| Formula | Space group | Case | Method | Result |
|---|---|---|---|---|
| VSTe | P3m1 | constrained to the SnSTe lattice | rVV10+SOC | magnetic moment 0.4 μB per atom |
| Hf2Pb | I4/mmm | - | RPA@r2SCAN | formation energy per atom -0.1 eV/atom |